{"formula": "monoclinic ZrO2", "sg": "P21/c", "case": "Ga on Zr's site next to Ge on Zr's site, charge 0, spin 1/2, about C1 symmetry, nucleus: Zr with 7 O at 2.04 to 2.37 Å, 4.83 Å from the atom with the most spin", "xc": "PBEsol on HSE06 geometries", "remark": "a lower, rearranged state exists; the isotropic part is numerically unsure by about 3 MHz; the isotropic part lacks core polarization", "isotropic hyperfine parameter a for zirconium-91 [MHz]": -1.59}